At the DFT-r2SCAN level, La2IrZnC (No. 123) shows a width of hyperbolic range of 0.00 eV and a mean interband ε2 from 800 to 2500 nm of 32.

At the r²SCAN+U level, BaNi2(PO4)2 (No. 148) shows a nearest neighbours (P–O) of 1.51 Å, a nearest neighbours (Ni–O) of 2.06 Å and a nearest neighbours (Ba–O) of 2.86 Å.